Crystal	Symmetry	Functional	Remark	Result
Rh2Cu	No. 164	PBEsol	-	V/N 12.9 Å³/atom
Pt3Ru-covered Rh(111) at P = 10000 Pa and T = 250 °C	-	PBE	counted from water less hydrogen	energy of O(ads) 1.17 eV